Simulation summary

- Ru_2 on ML 1T-PtSe2, lowest-lying isomer found, unreacted with the support: r2SCAN+rVV10 (remark: this method missed its lab check; rests on an intact structure that is metastable against reacting with the surface; its magnetic state differs between methods) per-atom dissociation energy of the supported cluster into isolated adatoms 0.06 eV, adatom detachment energy (one atom, final state an isolated adatom) 0.12 eV, E_form per atom (vs. bulk metal) 3.58 eV, binding energy per atom relative to free atoms (positive = bound) 3.09 eV
- 3C-GaP, substitutional Ti impurity at the Ga site (Ti_Ga), charge-state-specific ground-state geometry: DD-r2SCAN (remark: not checked against measurements) minimum principal component of the elastic dipole tensor for q = 0 (positive = expansive) 2.9 eV, second-largest principal component of the elastic dipole tensor for charge state 0 (positive if the defect expands the lattice) 2.9 eV, highest principal component of the elastic dipole tensor, P_max (charge state 0, positive for expansion of the host) 4.8 eV
- surface reaction cyclo[C(CH(CH3)2)CH2CH2CH(CH3)CHCH](a) → cyclo[C(CH(CH3)2)CH2CH2C(CH3)CHCH](a) + H(a) on the Ru(0001) facet: r2SCAN+rVV10//rev-vdW-DF2 (remark: not checked against measurements) reaction energy relative to isolated adsorbed species, without coadsorbate interactions -0.20 eV
- bare W(110), surface W atom (bonded to 10 W, and to 2 C of the adsorbate; level with the adsorbate-free surface's top heavy atom) beside intact adsorbed hexafluoroacetylacetone (enol), coverage 0.88 per nm²: r2SCAN on r2SCAN+rVV10 geometries Q_Bader of W (ground state) 0.26 e, Bader charge of W with the core hole (hole charge included) -0.34 e